With r²SCAN, we obtain for Ta₄WGeB₂ (#140) a net moment of 0.00 μB per atom.
Calculations on GeNbTe₆ (#6) with r2SCAN+D4 yield a shear modulus of 15 GPa and a Young's modulus of 38 GPa.
Calculations on ThNbGe₂ (#62) with r2SCAN+rVV10 yield an energy of formation of -0.62 eV per atom.
With r²SCAN, we obtain for K₂GeAs₂ (#72) an electronic permittivity by r2SCAN of 6.09.
Calculations on TaV (#65) with r²SCAN yield a largest atomic moment of 1.21 μB, a magnetisation of 0.00 T, a size of the spin polarisation at Fermi level of 0.00 % and a lead of parallel spins over the best other order of -43 meV per magnetic atom.
With r2SCAN+rVV10, we obtain for Ca₄Sb₂S (100) (#122) a surface energy of 0.65 J/m².
Calculations on Fe₂Nb₅VSe₂₀ (#6) with r2SCAN+rVV10 yield an energy of formation of -0.72 eV per atom.
With r²SCAN, we obtain for Sr3Ga2O6 (R-3c) a shear modulus of 37 GPa and a Young's modulus of 98 GPa.
Calculations on MoZn₇ (#225) with PBEsol yield an energy of formation of -0.01 eV per atom.
Calculations on Mn₂SiS₄ olivine with HSE06 yield a calculated band gap of 2.53 eV.
With r²SCAN, we obtain for TmFe₃Si₂ (112̄0) (#191) a surface energy of 2.17 J/m².
With HSE06, we obtain for K₄Sn₃Se₈ (#68) a calculated band gap of 2.42 eV.
Calculations on ordered Mg₁.₅Zn₀.₅Au (#65) with r²SCAN yield a net moment of 0.00 μB per atom.
Calculations on PdCd₈In₁₅Ge₈As₃₂ (#82) with r2SCAN+rVV10 yield a bulk modulus of 62 GPa.
Calculations on YZr₄N₄ (001) (#87) with r2SCAN+rVV10 yield a work function of 2.54 eV.
Calculations on Mg2NbN3 (C2/m) with r²SCAN yield a mean surface energy of the equilibrium shape of 1.172 J/m², a share of the equilibrium shape on its main form of face of 66 %, a flatness of the equilibrium shape of 1.01, an elongation of the equilibrium shape of 1, a sphericity of the equilibrium shape of 0.81 and a formation energy of a 5 nm particle of -1.111 eV per atom.
With HSE06, as a correction to r2SCAN+rVV10, we obtain for the (010) surface plane of stibioclaudetite (SbAsO₃) (#14) an ionisation energy by HSE06 of 6.21 eV and an electron affinity by HSE06 of 1.75 eV.
With r²SCAN, we obtain for Fe5GaGe2 (I4/mmm) a density of 7.98 g/cm³, an energy above competing phases of 104 meV/atom, a cohesive energy of 4.23 eV/atom and a states at Fermi level of 0.54 per eV per atom.
Calculations on Li₂Ca₃Zn₂P₄ (#164) with r2SCAN+rVV10 yield a bulk modulus of 64 GPa.
Calculations on Cu₂ZnSiTeS₃ (110) (#8) with band alignment (HSE06, as a correction to r2SCAN+rVV10) (remark: from the mean of two faces 1.1 eV apart; a learned potential puts a cut that couldn't be used 0.06 J/m² lower) yield a margin for making hydrogen at pH 7 by HSE06 of 0.53 eV, a margin for making oxygen at pH 7 by HSE06 of 0.12 eV and a limiting margin for splitting neutral water by HSE06 at the most stable face of 0.12 eV.
Calculations on BaAg (#62) with r²SCAN yield an energy of formation of -0.26 eV per atom.
With r2SCAN+U, we obtain for Rb₂SrV₄O₁₂ (#125) a net moment of 0.00 μB per atom.
Calculations on SrCuTeF (#129) with r2SCAN+rVV10 yield an elongation of the equilibrium shape of 1, a flatness of the equilibrium shape of 1.21, a share of the equilibrium shape on its main form of face of 86 %, a mean surface energy of the equilibrium shape of 0.51 J/m², a formation energy of a 5 nm particle of -2.050 eV per atom and a sphericity of the equilibrium shape of 0.88.
With r²SCAN, we obtain for ScMoN₂ (#194) a shear modulus of 127 GPa and a Young's modulus of 330 GPa.